Calculated properties

* Li3Au3HF5 (Cm, No. 8): DFT-PBEsol (remark: doubtful: the cell and its end members may not have kept one structure) mixing energy relative to LiAuH2 and LiAuF2 in the R-3m structure -51.95 meV/atom